Calculated properties

## Hf2Ta3Nb2C7 [I4mm, no. 107]
HSEsol results
mean density of states in a window of roughly ±0.4 eV centred on E_F: 0.241 states/eV per atom

## SbSe2, neutral vacancy on the Sb sublattice (V_Sb) in a sheet, 48-atom simulation cell
r2SCAN meta-GGA results
out-of-plane distance between the outermost atoms: 3.309 Å
mean outward displacement of first-shell atoms from the defect site: 0.041 Å
maximum host-atom displacement Δr_max: 0.171 Å